Zn at the Σ5 (310)[001] symmetric tilt grain boundary in fcc Ir, one solute atom per 0.94 nm² by r2SCAN (remark: not checked against measurements) -> E_seg^FS (substitutional site in bulk Ir → as-cleaved surface site, negative = bound) -0.73 eV